First-principles data

- wurtzite zinc(II) oxide in P6₃mc, Li–vacancy defect pair (Li_{Zn}–Vac_{Zn}), net charge -1, spin quantum number 1, approx. C1 local symmetry: DD-PBE0 on HSE06 geometries sum of Li atomic spin populations 0.00 electrons, sum of O atomic spin populations 1.97 electrons, sum of Zn atomic spin populations 0.03 electrons
- alpha-quartz SiO2 in P3221, Sn on Si's site next to interstitial Li, charge 0, spin 1/2, about C1 symmetry: r²SCAN on HSE06 geometries sum of Li atomic spin populations 0.00 electrons, sum of O atomic spin populations 0.53 electrons, sum of Si atomic spin populations 0.01 electrons, sum of Sn atomic spin populations 0.46 electrons